First-principles data

| formula | symmetry | system | theory | remark | result |
|---|---|---|---|---|---|
| trigonal H3La2Sb | P-3m1 | - | r²SCAN | - | net magnetization 0.00 μ_B/atom |
| PdAlSi | F-43m | wavelength: 633, thickness: 10 | GGA-PBEsol | - | minimum plasma energy over polarizations 7.30 eV; optical reflectivity at a wavelength of 633 nm 31 %; plasmonic quality factor −ε_1/ε_2 at 633 nm 0.04; L* colour parameter 62; colour coordinate a* 4; b* -21 |
| cubic Ag6GaZn | Fm-3m | - | GGA-PBEsol | - | constant-volume pressure rise per kelvin at 300 K from DFT-PBEsol 6.83 MPa/K |
| Na2LaPdBi4 | P4/nmm | - | r2SCAN+rVV10 | - | V/N 27.4 Å³/atom |
| LiHgS | I4/mmm | - | vdW-DF-cx | - | V/N 30.4 Å³/atom |
| hexagonal CoGeHf | P-62m | - | r²SCAN | - | density ρ 11.31 g/cm3; energy relative to competing phases -70 meV/atom; cohesion energy 5.62 eV per atom; density of states at the Fermi level 0.24 per eV per atom |
| Na2SrSnS4 | I-42m | - | r²SCAN | - | net magnetization 0.00 μ_B/atom |
| monoclinic BiNb2O8Tb | P2 | - | r2SCAN, of the electrons alone, at long wavelengths | - | refractive index 2.333; optical birefringence 0.199 |
| stannite-type CdCu2SiTe4 | - | temperature: 600, doping: 20 | r²SCAN | - | electron m*_cond at n = 10²⁰ cm⁻³ and 600 K 0.29 mₑ; n-type N_v*K* at 600 K and a carrier density of 10²⁰ cm⁻³ 2.2; peak thermoelectric power factor (PF) for electrons along the most favorable axis at 600 K with a constant relaxation time of 10 fs 16.0 μW/(cm K²); p-type conductivity mass at 600 K and a doping level of 10²⁰ cm⁻³ 0.54 mₑ; Fermi surface complexity factor at 600 K for a hole concentration of 10²⁰ cm⁻³ 4.7; maximum p-type power factor along the best axis at 600 K (τ = 10 fs) 41.5 μW/(cm K²) |
| tetragonal ordered HgBr0.5Cl0.5 | I4mm | - | r2SCAN+rVV10 | - | frequency of the highest phonon mode at Γ without the non-analytical term correction (NAC) 250 cm-1; position of the strongest Raman peak between 150 and 450 cm⁻¹ 250 cm-1; scattering efficiency S of the strongest band at Raman shifts from 150 to 450 cm⁻¹ 1250.3 10⁻⁹ per cm and steradian; total Raman scattering efficiency in the 150–450 cm⁻¹ range (excluding LO modes) 1378.1 10⁻⁹ per cm and steradian; peak area of the strongest Raman mode in the 150–450 cm⁻¹ region normalized to the area of the entire spectrum 20 % |
| tetragonal Li5PtSr | P4/mmm | - | r²SCAN | - | density ρ 3.44 g/cm3; energy relative to competing phases 103 meV/atom; cohesion energy 2.39 eV per atom; density of states at the Fermi level 0.39 per eV per atom |
| monoclinic lanthanum calcium borate | C2 | - | r²SCAN | - | formation energy per atom -2.93 eV per atom |
| sudburyite (PdSb) | P63/mmc | - | r²SCAN | - | formation energy per atom -0.43 eV per atom |
| monoclinic AuCuNa4Sb2 | C2/m | - | r2SCAN+rVV10 | - | net magnetization 0.00 μ_B/atom |
| CsZr2(PO4)3 | R-3c | - | DD-r2SCANH with spin-orbit coupling | - | calculated E_g 8.46 eV |
| monoclinic RbTe4 | P21/c | - | r2SCAN+rVV10 | - | ε(0) 24.2 |
| tetragonal BaBr2Cl4 | I4/mmm | - | r²SCAN | without LO-TO splitting | highest phonon wavenumber at q = 0 (without LO–TO splitting) 284 cm-1 |
| rhombohedral Sb2Sn2Te5 | R-3m | - | r2SCAN+rVV10 | - | density ρ 6.31 g/cm3; energy relative to competing phases 6 meV/atom; cohesion energy 2.98 eV per atom |
| Ca3GeS4 | R3m | - | HSE | - | calculated direct band gap 1.62 eV; density ρ 2.89 g/cm3; energy relative to competing phases 33 meV/atom |
| monoclinic La3NpO8 | C2/c | element: Np | harmonic phonons in HSE06 (as a correction to r2SCAN's) | - | minimum Γ-point optical mode frequency with the HSE06 hybrid functional (imaginary modes negative) 45 cm-1; ω_max(Γ) (HSE06, no LO-TO splitting) 783 cm-1; wavenumber of the softest cell-doubling phonon with the HSE06 hybrid functional (negative when imaginary) 13 cm-1; HSE06 most negative phonon frequency (0 if no imaginary modes) 0 cm-1; upper limit of the phonon spectrum calculated with HSE06 784 cm-1; mean phonon wavenumber at the HSE06 level 290 cm-1 |
| orthorhombic AcGa2Tc4 | Cmmm | - | r²SCAN | - | V/N 18.8 Å³/atom |
| cubic LaNaPd4 | F-43m | - | r²SCAN | - | V/N 18.9 Å³/atom |
| Mg6PdPt | P4/mmm | - | r²SCAN | - | net magnetization 0.00 μ_B/atom |
| tetragonal AsBeK | P4/nmm | - | HSE | - | net magnetization 0.00 μ_B/atom |
| tetragonal AcBiTe | P4/nmm | - | rev-vdW-DF2 | - | net magnetization 0.00 μ_B/atom |
| LiSr2Pd2 | Immm | - | r²SCAN | - | V/N 24.5 Å³/atom |
| CaYRu4Si4 | P4/mmm | - | GGA-PBEsol | - | ω_ln 21.2 meV; twice the first moment of the Eliashberg function α²F(ω) 256 meV² |
| tetragonal InPPd5 | P4/mmm | - | r²SCAN | - | V/N 15.5 Å³/atom |
| trigonal ClSbTe | P3m1 | - | G0W0 from r2SCAN (with r2SCAN's spin-orbit coupling added) | - | minimum vertical band gap from one-shot GW with spin-orbit coupling 1.50 eV; calculated offset of the smallest direct gap above the band gap in G0W0 with SOC 0.03 eV |
| rhombohedral Cl3Cs2I3Zr | R3m | - | r2SCAN+rVV10 | - | net magnetization 0.00 μ_B/atom |
| Heusler Cu2GaSc | Fm-3m | - | r²SCAN | - | density ρ 6.97 g/cm3; energy relative to competing phases 21 meV/atom; cohesion energy 4.06 eV per atom; density of states at the Fermi level 0.32 per eV per atom |
| tetragonal Li4O5Te | I4/m | - | HSE | - | formation energy per atom -1.77 eV per atom |